Calculated properties

## silicon (No. 227), substitutional Zr on the Si site at the 30° Shockley partial dislocation, Burgers vector 1/6⟨112⟩, line along ⟨110⟩, glide plane (111), core structure: glide set, with its core atoms paired along the line, one defect per 15.4 Å of line
r²SCAN results
dNN(Zr) at the dislocation core, q = 0: 2.56 angstrom
net atomic charge of Zr at the dislocation core from Löwdin population analysis, charge state 0: 0.53 e
distance of the lowest-energy site from the dislocation core centre, charge state 0: 1.3 angstrom
percentage excess in Voronoi volume, in the pristine core, at its preferred site in charge state 0: 1.1 %